| Compound | Space group | Case | Method | Remark | Result |
|---|---|---|---|---|---|
| ferroelectric LiTaO3 | R3c | Ru substituting for Ta, 1 in 8 | r2SCAN+D3(BJ) | - | total magnetic moment per cell 3 μB; largest atomic spin magnetic moment 1.501 μB |
| rhombohedral BaTiO3 | R3m | In substituting for Ti, 1 in 7 | GGA-PBEsol | doubtful | total magnetic moment per cell 0.931 μB |
| K2Se3 | Cc, monoclinic | Sb dopant on a Se site (Sb_Se) (5-fold site), 1 of 18 replaced | PW91 | - | total magnetic moment per cell 1 μB; largest atomic spin magnetic moment 0.196 μB |
| C | Fmmm, orthorhombic | substitutional P (P_C), 1 of 48 replaced | r2SCAN+rVV10 | doubtful: the moment doesn't fit the electron count, so bands are partly filled on this k-mesh | total magnetic moment per cell 0.556 μB; largest atomic spin magnetic moment 0.044 μB |
| GaAlS3 | R-3, rhombohedral | Si dopant on a Ga site (Si_Ga), x_Si = 12.5% | r²SCAN | doubtful: the moment doesn't fit the electron count, so bands are partly filled on this k-mesh | total magnetic moment per cell 0.750 μB; largest atomic spin magnetic moment 0.170 μB |
| wurtzite ZnO | - | neutral Zn-site vacancy (V_Zn), 36-atom simulation cell | PBE+D3 | doubtful: the moment doesn't fit the electron count, so bands are partly filled on this k-mesh | total magnetic moment per cell 1.856 μB; largest atomic spin magnetic moment 0.266 μB |
| LuSi2TaO8 | I-4, tetragonal | neutral Si-site vacancy (V_Si) (site 1 of 2), 24-atom simulation cell | WC | - | total magnetic moment per cell 4 μB; largest atomic spin magnetic moment 0.636 μB |
| ordered Hf0.5Ti0.5O2 | Pmn2_1, orthorhombic | N dopant on an O site (N_O) (site 1 of 4), 1 of 16 replaced | GGA-PBEsol | - | total magnetic moment per cell 1 μB; largest atomic spin magnetic moment 0.449 μB |
| trigonal Se | - | substitutional Sb (Sb_Se), 1 of 27 replaced | PBE+D2 | doubtful | total magnetic moment per cell 0.009 μB; largest atomic spin magnetic moment 0.001 μB |
| AlAs | Imm2, orthorhombic | neutral As-site vacancy (V_As), -1.6% biaxial strain in the (110) plane, 32-atom supercell | GGA-PBEsol | doubtful: the moment doesn't fit the electron count, so bands are partly filled on this k-mesh | total magnetic moment per cell 0.773 μB; largest atomic spin magnetic moment 0.057 μB |
| ordered CuIn0.5Al0.5O2 | R-3m, rhombohedral | neutral Al-site vacancy (V_Al), 32-atom simulation cell | GGA-PBEsol | - | total magnetic moment per cell 2.999 μB; largest atomic spin magnetic moment 0.226 μB |
| ordered Mg0.5Zn0.5O | P-4m2, tetragonal | neutral Zn-site vacancy (V_Zn), 32-atom simulation cell | mBJ | - | total magnetic moment per cell 2 μB; largest atomic spin magnetic moment 0.404 μB |
| AgCoO2 | P6_3/mmc, hexagonal | Zn dopant on a Co site (Zn_Co), x_Zn = 25% | WC | doubtful | total magnetic moment per cell 0.982 μB; largest atomic spin magnetic moment 0.297 μB |
| PbMg3Se2Te2 | R3m, rhombohedral | Cu dopant on a Mg site (Cu_Mg) (site 1 of 3), 1 of 12 replaced | GGA-PBE | doubtful: the moment doesn't fit the electron count, so bands are partly filled on this k-mesh | total magnetic moment per cell 0.558 μB; largest atomic spin magnetic moment 0.125 μB |
| alpha-quartz SiO2 | P3_221, trigonal | N dopant on an O site (N_O), x_N = 5.56% | GGA-PBE | - | total magnetic moment per cell 1 μB; largest atomic spin magnetic moment 0.712 μB |
| double perovskite Ba2MgWO6 | Fm-3m, cubic | neutral H interstitial (H_i), 30-atom simulation cell | r2SCAN+rVV10 | doubtful: the moment doesn't fit the electron count, so bands are partly filled on this k-mesh | total magnetic moment per cell 0.842 μB; largest atomic spin magnetic moment 0.520 μB |
| GaIn6P7 | R3m, rhombohedral | neutral P-site vacancy (V_P) (site 1 of 7), 42-atom simulation cell | GGA-PBEsol | doubtful | total magnetic moment per cell 0.103 μB; largest atomic spin magnetic moment 0.008 μB |
| ordered Sn0.75Ge0.25O2 | Pmmm, orthorhombic | neutral Sn-site vacancy (V_Sn) (site 1 of 3), 24-atom simulation cell | GGA-PBEsol | - | total magnetic moment per cell 3.967 μB; largest atomic spin magnetic moment 0.354 μB |
| Mg2BeCd2Te5 | R3m, rhombohedral | As dopant on a Te site (As_Te) (site 2 of 5), x_As = 6.67% | GGA-PBE | doubtful | total magnetic moment per cell 0.151 μB; largest atomic spin magnetic moment 0.025 μB |
| Bi2Si3O9 | P6_3/m, hexagonal | Hf dopant on a Bi site (Hf_Bi), 1 of 4 replaced | GGA-PBEsol | doubtful | total magnetic moment per cell 0.999 μB; largest atomic spin magnetic moment 0.367 μB |
| Ga5AlN6 | P31m, trigonal | C dopant on a N site (C_N) (site 3 of 3), x_C = 5.56% | BLYP | doubtful: the moment doesn't fit the electron count, so bands are partly filled on this k-mesh | total magnetic moment per cell 0.850 μB; largest atomic spin magnetic moment 0.177 μB |
| CdI2-type MgI2 | P-3m1, trigonal | Se dopant on an I site (Se_I), 1 of 18 replaced | LAK | - | total magnetic moment per cell 1 μB; largest atomic spin magnetic moment 0.490 μB |
| K2TaBiO6 | Fm-3m, cubic | F dopant on an O site (F_O), 1 of 18 replaced | GGA-PBE | doubtful | total magnetic moment per cell 0.443 μB; largest atomic spin magnetic moment 0.088 μB |
| Lu2TaNbO8 | P2 | Br substituting for O (site 1 of 4), 1 in 16 | BLYP | - | total magnetic moment per cell 1 μB; largest atomic spin magnetic moment 0.663 μB |
| ordered Ge0.5Si0.5O2 | C222_1, orthorhombic | N dopant on an O site (N_O) (site 1 of 2), 1 of 16 replaced | LDA | - | total magnetic moment per cell 1 μB; largest atomic spin magnetic moment 0.545 μB |
| ordered Ge0.25Si0.75O2 | C2/m, monoclinic | neutral Si-site vacancy (V_Si) (site 2 of 2), 36-atom simulation cell | LAK | - | total magnetic moment per cell 3.926 μB; largest atomic spin magnetic moment 0.409 μB |
| Ga2AlN3 | Imm2, orthorhombic | Ti dopant on a Ga site (Ti_Ga), 1 of 10 replaced | r2SCAN+D3(BJ) | - | total magnetic moment per cell 0.926 μB; largest atomic spin magnetic moment 0.602 μB |
| LiMgVO4 | Cmcm, orthorhombic | neutral vanadium-site vacancy (v_V), 28-atom simulation cell | GGA-PBEsol | doubtful | total magnetic moment per cell 5 μB |
| ordered Mg0.5Zn0.5GeO3 | R3, rhombohedral | In dopant on a Ge site (In_Ge) (site 1 of 2), 1 of 8 replaced | PBE+D3(BJ) | - | total magnetic moment per cell 1 μB; largest atomic spin magnetic moment 0.093 μB |
| spinel Ni2GeO4 | - | neutral H interstitial (H_i), 28-atom simulation cell | WC | - | total magnetic moment per cell 15 μB; largest atomic spin magnetic moment 1.514 μB |
| TiTaCo3Al3 | P-4m2, tetragonal | neutral Al-on-Ti antisite defect (Al_Ti), 32-atom simulation cell | GGA-PBEsol | doubtful | total magnetic moment per cell 0.097 μB; largest atomic spin magnetic moment 0.019 μB; spin polarization ratio near the Fermi energy -1.53 % |
| GaAlO3 | R32 | Hg substituting for Al, 1 in 8 | PBEsol+D3(BJ) | doubtful: a missing or small moment may come from starting with too little spin, or none | total magnetic moment per cell 0.000 μB; largest atomic spin magnetic moment 0.000 μB |